First-principles data

Ni4YB [P6/mmm, no. 191] by r2SCAN -> optical reflectivity R at 450 nm 58 %, optical reflectivity R at 550 nm 62 %, optical reflectivity R at 633 nm 63 %, optical reflectivity R at 650 nm 63 %
Ti5TaC5 [C2/m] by r2SCAN -> optical reflectivity R at 450 nm 42 %, optical reflectivity R at 550 nm 44 %, optical reflectivity R at 633 nm 50 %, optical reflectivity R at 650 nm 51 %
Zn3Y2Ba [P4/mmm, no. 123] by r2SCAN -> optical reflectivity R at 450 nm 50 %, optical reflectivity R at 550 nm 51 %, optical reflectivity R at 633 nm 53 %, optical reflectivity R at 650 nm 52 %
Sr2RhAu [Amm2] by r2SCAN -> optical reflectivity R at 450 nm 48 %, optical reflectivity R at 550 nm 52 %, optical reflectivity R at 633 nm 49 %, optical reflectivity R at 650 nm 49 %
GaPt4Sr2As3 [P-4m2, no. 115] by r2SCAN -> optical reflectivity R at 450 nm 39 %, optical reflectivity R at 550 nm 49 %, optical reflectivity R at 633 nm 52 %, optical reflectivity R at 650 nm 53 %
Ga5Rh3Ca2 [Ibam, no. 72] by r2SCAN -> optical reflectivity R at 450 nm 47 %, optical reflectivity R at 550 nm 53 %, optical reflectivity R at 633 nm 57 %, optical reflectivity R at 650 nm 57 %
Mg2PtGa3 [P63/mmc] by r2SCAN -> optical reflectivity R at 450 nm 62 %, optical reflectivity R at 550 nm 67 %, optical reflectivity R at 633 nm 64 %, optical reflectivity R at 650 nm 63 %
Sn3Sb [C222, no. 21] by r2SCAN+rVV10 -> optical reflectivity R at 450 nm 83 %, optical reflectivity R at 550 nm 83 %, optical reflectivity R at 633 nm 83 %, optical reflectivity R at 650 nm 83 %
InAu4GeSb2 [Fmmm, no. 69] by r2SCAN -> optical reflectivity R at 450 nm 83 %, optical reflectivity R at 550 nm 83 %, optical reflectivity R at 633 nm 77 %, optical reflectivity R at 650 nm 76 %
Zr3N2 [R-3m, no. 166] by r2SCAN -> optical reflectivity R at 450 nm 46 %, optical reflectivity R at 550 nm 52 %, optical reflectivity R at 633 nm 57 %, optical reflectivity R at 650 nm 57 %
Hf3Rh2Pd [Cmmm] by r2SCAN -> optical reflectivity R at 450 nm 28 %, optical reflectivity R at 550 nm 47 %, optical reflectivity R at 633 nm 59 %, optical reflectivity R at 650 nm 60 %
Mn5Nb4Hf [P4/mmm, no. 123] by r2SCAN -> optical reflectivity R at 450 nm 62 %, optical reflectivity R at 550 nm 63 %, optical reflectivity R at 633 nm 61 %, optical reflectivity R at 650 nm 61 %
La2Rh5Cu2Sb [P4/mbm] by r2SCAN -> optical reflectivity R at 450 nm 48 %, optical reflectivity R at 550 nm 52 %, optical reflectivity R at 633 nm 51 %, optical reflectivity R at 650 nm 52 %
TiInAgTe3 [P21/m, no. 11] by r2SCAN+rVV10 -> optical reflectivity R at 450 nm 43 %, optical reflectivity R at 550 nm 46 %, optical reflectivity R at 633 nm 48 %, optical reflectivity R at 650 nm 47 %
Zn4Au3Cu2 [Immm, no. 71] by r2SCAN -> optical reflectivity R at 450 nm 55 %, optical reflectivity R at 550 nm 70 %, optical reflectivity R at 633 nm 83 %, optical reflectivity R at 650 nm 85 %
Zn3Rh [I4/mmm, no. 139] by r2SCAN -> optical reflectivity R at 450 nm 41 %, optical reflectivity R at 550 nm 41 %, optical reflectivity R at 633 nm 43 %, optical reflectivity R at 650 nm 45 %
IrV6Si [Pm-3, no. 200] by r2SCAN -> optical reflectivity R at 450 nm 63 %, optical reflectivity R at 550 nm 63 %, optical reflectivity R at 633 nm 67 %, optical reflectivity R at 650 nm 68 %
V2B3 [Cmcm, no. 63] by r2SCAN -> optical reflectivity R at 450 nm 50 %, optical reflectivity R at 550 nm 51 %, optical reflectivity R at 633 nm 54 %, optical reflectivity R at 650 nm 54 %
Ga8Ir3La3 [Immm, no. 71] by r2SCAN -> optical reflectivity R at 450 nm 49 %, optical reflectivity R at 550 nm 55 %, optical reflectivity R at 633 nm 55 %, optical reflectivity R at 650 nm 55 %
Ga3ZnIr4Sr2 [P-4m2, no. 115] by r2SCAN -> optical reflectivity R at 450 nm 55 %, optical reflectivity R at 550 nm 57 %, optical reflectivity R at 633 nm 56 %, optical reflectivity R at 650 nm 57 %
BiPt2Pd [Imma, no. 74] by r2SCAN -> optical reflectivity R at 450 nm 60 %, optical reflectivity R at 550 nm 60 %, optical reflectivity R at 633 nm 62 %, optical reflectivity R at 650 nm 62 %
NaCl-type dysprosium monobismuthide by r2SCAN+rVV10 -> optical reflectivity R at 450 nm 41 %, optical reflectivity R at 550 nm 41 %, optical reflectivity R at 633 nm 41 %, optical reflectivity R at 650 nm 41 %
AgSc2YO [P4/mmm, no. 123] by r2SCAN -> optical reflectivity R at 450 nm 50 %, optical reflectivity R at 550 nm 51 %, optical reflectivity R at 633 nm 47 %, optical reflectivity R at 650 nm 48 %
GaPd6Sr2Si [C2/m, no. 12] by r2SCAN -> optical reflectivity R at 450 nm 55 %, optical reflectivity R at 550 nm 49 %, optical reflectivity R at 633 nm 50 %, optical reflectivity R at 650 nm 50 %
Al2CuNi9 [P4/mmm, no. 123] by r2SCAN -> optical reflectivity R at 450 nm 63 %, optical reflectivity R at 550 nm 64 %, optical reflectivity R at 633 nm 65 %, optical reflectivity R at 650 nm 65 %
InCuY [Pmma, no. 51] by r2SCAN -> optical reflectivity R at 450 nm 51 %, optical reflectivity R at 550 nm 53 %, optical reflectivity R at 633 nm 57 %, optical reflectivity R at 650 nm 57 %
Mg4ZrAu5 [P4/mmm] by r2SCAN -> optical reflectivity R at 450 nm 69 %, optical reflectivity R at 550 nm 77 %, optical reflectivity R at 633 nm 78 %, optical reflectivity R at 650 nm 78 %
Zn4AuNb [P6/mmm, no. 191] by r2SCAN -> optical reflectivity R at 450 nm 36 %, optical reflectivity R at 550 nm 46 %, optical reflectivity R at 633 nm 47 %, optical reflectivity R at 650 nm 48 %
CuGeSe3 [P21/m, no. 11] by r2SCAN+rVV10 -> optical reflectivity R at 450 nm 26 %, optical reflectivity R at 550 nm 30 %, optical reflectivity R at 633 nm 31 %, optical reflectivity R at 650 nm 31 %
W4TiSi10 [I4/mmm, no. 139] by r2SCAN -> optical reflectivity R at 450 nm 49 %, optical reflectivity R at 550 nm 45 %, optical reflectivity R at 633 nm 43 %, optical reflectivity R at 650 nm 43 %
Zn2Ag2Y [I4/mmm, no. 139] by r2SCAN -> optical reflectivity R at 450 nm 50 %, optical reflectivity R at 550 nm 74 %, optical reflectivity R at 633 nm 80 %, optical reflectivity R at 650 nm 82 %
ZnAgIrLa2 [P21/m, no. 11] by r2SCAN -> optical reflectivity R at 450 nm 46 %, optical reflectivity R at 550 nm 51 %, optical reflectivity R at 633 nm 53 %, optical reflectivity R at 650 nm 53 %